Computed values

With ωB97M-V//r²SCAN+rVV10, we obtain for the reaction HfBr4* → Hf vacancy + HfBr4(g) at a top Hf atom (originally bonded to 5 F and 1 O) on a-HfO2 with an areal fluorine density of 6.7×10¹⁴ cm⁻² (1.19 nm² slab cell) (remark: not checked against measurements; a state may be metastable; one patch of a glass that a learned potential made; the surface is metastable, as it has a lower form) a desorption energy of the etch product of 4.48 eV.